Sn on Hf's site next to Sr on Hf's site in monoclinic HfO2 [P21/c] (charge -1, spin 1/2, about C1 symmetry, nucleus: O with 1 O at 2.12 Å and 3 Hf at 2.14 to 2.19 Å, with the most spin) was studied in DD-PBE0 on HSE06 geometries (remark: this charge is never the stable one), where its isotropic hyperfine parameter a for ¹⁷O equals -69.3 MHz, its axial component of the ¹⁷O hyperfine tensor, (A∥ − A_iso)/2 equals -85.3 MHz, its quadrupolar coupling constant χ of oxygen-17 equals -7.87 MHz and its net spin within the atom's Voronoi cell equals 0.521 electrons.
Within PBE0-D3(BJ) on r2SCAN+rVV10 geometries, the reaction W-O + H2O → W-OH + H-O of one molecule with one W-O bond in amorphous WO3 (at one 1.84 Å bond picked for a low product, with the attacked W bonded to 4 O, and the leaving O to 2 W at an angle of 122° to the bond) (remark: the same calculation in r2SCAN+rVV10 missed its lab check on reaction energies; a learned potential made the glass; its cells are open ones, with large voids; the search is unsure in glasses with a metal) is found to have an E(product) − E(empty glass) − E(free molecule) of -1.30 eV.